Calculations on monoclinic (P21/c) HfO2 with La on 12.5% of the cation sites and compensating vacancies on 3.12% of the O sites (clamped to the polar phase's (001) plane at -2% biaxial strain, in its own lowest orientation, one quasi-random Hf28La4O62 cell) with r2SCAN+rVV10 (remark: not checked against measurements) yield a mean static permittivity (at fixed strain) of 18.6, a static permittivity normal to the film (at fixed strain, with its long axis along the film's normal and its twofold axis in the film's plane) of 16.6, a mean optical permittivity of 4.56, a lowest principal static permittivity (at fixed strain) of 16.5, a middle principal static permittivity (at fixed strain) of 18.5 and a highest principal static permittivity (at fixed strain) of 20.8.

With r2SCAN+rVV10, we obtain for monoclinic (P21/c) HfO2 with Y on 6.25% of the cation sites and compensating vacancies on 1.56% of the O sites (clamped to the polar phase's (001) plane at +1% biaxial strain, in its own lowest orientation, one quasi-random Hf30Y2O63 cell) (remark: not checked against measurements) a mean static permittivity (at fixed strain) of 17.7, a static permittivity normal to the film (at fixed strain, with its long axis along the film's normal and its twofold axis in the film's plane) of 14.9, a mean optical permittivity of 4.54, a lowest principal static permittivity (at fixed strain) of 14.6, a middle principal static permittivity (at fixed strain) of 19.2 and a highest principal static permittivity (at fixed strain) of 19.4.

Calculations on polar orthorhombic (Pca21) ZrO2 with Mn on 9.38% of the cation sites and compensating vacancies on 4.69% of the O sites (stress-free, one quasi-random Zr29Mn3O61 cell) with DFT (PBEsol) (remark: a more distorted form of the stress-free polar phase is lower) yield a mean static permittivity (at fixed strain) of 28.0, a static permittivity along the long axis a (at fixed strain) of 23.2, a static permittivity along b (at fixed strain) of 27.8 and a static permittivity along the polar axis c (at fixed strain) of 33.1.

With DFT (PBEsol), we obtain for RP-phase Sr3Ti2O7 with 4 Pb_Sr per 2 f.u. (lowest arrangement found, stress-free, space group P-1, the ideal Ruddlesden-Popper cell's axes a ≤ b, single domain at 0 K and fixed strain) (remark: the same calculation in r2SCAN+rVV10 missed its lab check; functionals give different space groups) a mean static permittivity of 71.2, a static permittivity along a of 86.1, a static permittivity along b of 28.6 and a static permittivity along c of 99.0.

Calculations on polar o-Hf0.5Zr0.5O2 co-doped with cation-site La (6.25%) and anion-site F (3.12%) (stress-free, one quasi-random Hf15Zr15La2O62F2 cell) with r2SCAN+rVV10 yield a mean static permittivity (at fixed strain) of 23.6, a static permittivity along the long axis a (at fixed strain) of 20.2, a static permittivity along b (at fixed strain) of 25.2 and a static permittivity along the polar axis c (at fixed strain) of 25.3.

Calculations on t-Hf0.5Zr0.5O2:La (P42/nmc) with 12.5% La on the cation sublattice and 3.12% charge-compensating V_O on the O sublattice (clamped to the polar phase's (111) plane at 0% biaxial strain, in its own lowest orientation, one quasi-random Hf14Zr14La4O62 cell) with r2SCAN+rVV10 (remark: this method missed its lab check; the tetragonal cell is distorted, and is tetragonal only on average) yield a mean static permittivity (at fixed strain) of 31.2, a static permittivity normal to the film (at fixed strain, with its fourfold axis at about 55° to the film's normal) of 27.4, a lowest principal static permittivity (at fixed strain) of 26.5, a middle principal static permittivity (at fixed strain) of 30.3 and a highest principal static permittivity (at fixed strain) of 36.7.

With DFT (r2SCAN), we obtain for the polar Pca2₁ phase of Hf0.5Zr0.5O2 with 12.5 cat.% Y and 12.5 cat.% Nb (stress-free, one quasi-random Hf12Zr12Y4Nb4O64 cell) a mean static permittivity (at fixed strain) of 26.6, a static permittivity along the long axis a (at fixed strain) of 22.2, a static permittivity along b (at fixed strain) of 28.9 and a static permittivity along the polar axis c (at fixed strain) of 28.7.

Calculations on SrTiO3 (perovskite, 8 f.u. cell, 4 Ba in place of Sr) (one quasi-random cell, (001) film at 0% biaxial strain, space group Cc, pseudocubic axes a ≤ b, single domain at 0 K and fixed strain) with DFT (LDA) (remark: the same calculation in r2SCAN+rVV10 missed its lab check; functionals disagree over twofold along one direction; for one orientation of the dopants; the cell is polar, so this may be a frozen ferroelectric's response; omits the quantum motion that keeps real SrTiO3 non-polar) yield a mean static permittivity of 263, a static permittivity normal to the film of 248, a static permittivity along a of 270, a static permittivity along b of 270 and a static permittivity along c of 248.